the reaction MoBr4* → MoBr3* + Br* on Mo(110) precovered with 10.7 NH per nm², 1.12 nm² cell | RPBE//rev-vdW-DF2 (remark: the clean surface's value is doubtful) | transition-state energy relative to that on the clean surface, both referenced to the gas phase 3.37 eV